compound, symmetry, theory, remark, result
SnAgAu, "Imm2, No. 44", GGA-PBEsol, -, "density of states within about 0.4 eV of the Fermi level 0.329 states/eV per atom; highest zone-centre vibration of the computed cell 163.9 cm⁻¹; Drude plasma energy (mean over directions) 6.813 eV; resistivity times mean free path, ρλ (mean over directions) 11.40 10⁻¹⁶ Ω m²"
PtCoMoTa, "P-1, No. 2", r²SCAN, -, density of states within about 0.4 eV of the Fermi level 0.640 states/eV per atom
Pd6InCd2MgSi2, "R3m, No. 160", WC, -, density of states within about 0.4 eV of the Fermi level 0.370 states/eV per atom
TaNb2ZrS8, "P3m1, No. 156", r2SCAN+D3(BJ), doubtful: two programs disagree under rVV10, density of states within about 0.4 eV of the Fermi level 0.533 states/eV per atom
HfZr2Pt3Ni3Zn3, Imm2, HSE06, -, density of states within about 0.4 eV of the Fermi level 0.485 states/eV per atom
ordered Hf0.5Zr2Ti0.5Sn, "C2/m, No. 12", GGA-PBEsol, -, density of states within about 0.4 eV of the Fermi level 1.229 states/eV per atom; shear modulus (Hill average) 33.70 GPa; Young's modulus (Hill average) 91.87 GPa; highest zone-centre vibration of the computed cell 210.3 cm⁻¹; energy of mixing from Zr5TiSn2 and Hf5TiSn2 in the I4/mmm structure 2.165 meV/atom; Poisson's ratio (Hill average) 0.363
Mg2LaAs2, "C2/m, No. 12", optPBE-vdW, -, density of states within about 0.4 eV of the Fermi level 0.414 states/eV per atom
HfW2C2, C2/m, GGA-PBEsol, -, density of states within about 0.4 eV of the Fermi level 0.424 states/eV per atom
CrCo4, I4/m, LDA (VWN), doubtful, density of states within about 0.4 eV of the Fermi level 1.511 states/eV per atom; spin polarisation near the Fermi level -29.14 %; largest spin moment on one atom 1.226 μB
HfSc2MgN4, "P2/m, No. 10", rVV10, -, density of states within about 0.4 eV of the Fermi level 0.061 states/eV per atom
AlB2-type ZrB2, -, HSE03, -, density of states within about 0.4 eV of the Fermi level 0.098 states/eV per atom
TaZrSi, "P4/nmm, No. 129", GGA-PBEsol, -, density of states within about 0.4 eV of the Fermi level 0.486 states/eV per atom; highest zone-centre vibration of the computed cell 358.2 cm⁻¹